Calculated properties

Cd2OSe (space group Pnma) by r2SCAN → density ρ 6.531 g cm⁻³, mean NN distance 2.304 Å, unit cell dimension a 6.104 Å, b-axis length 3.805 Å, cell length c 14.00 Å, average of the 5 shortest interatomic distances from the Se site 2.776 Å
LiInZrSe$_3$ (space group P2$_1$/m) by r2SCAN → density ρ 4.914 g cm⁻³, mean NN distance 2.676 Å, unit cell dimension a 8.784 Å, b-axis length 3.934 Å, cell length c 9.171 Å, β (conventional cell) 106.4 deg